Formula & Space group & Method & Total (electronic + ionic) dielectric constant \\
\hline
K3Na(SO4)2 & P-3m1 & HSE06 & 9.0 \\
monoclinic lithium hexafluoroaluminate & C2, #5 & PBEsol & 7.1 \\
orthorhombic silver tricyanomethanide & Ima2, #46 & r²SCAN & 4.8 \\
Sr2ZrSi3O10 & P-1 & r²SCAN & 12.7 \\
tetragonal Na$_2$BaAg$_2$Se$_3$ (sodium barium silver selenide) & P$\bar{4}$m2, #115 & r²SCAN+rVV10 & 20.6 \\
tetragonal K$_2$HgO$_2$ (potassium mercury oxide) & I4/mmm, #139 & HSE06 & 6.4 \\
monoclinic Rb$_2$PbSb$_4$Te$_8$ & P2/m, #10 & r²SCAN+rVV10 & 75.8 \\
orthorhombic sodium tellurate & Imma, #74 & r²SCAN & 8.6 \\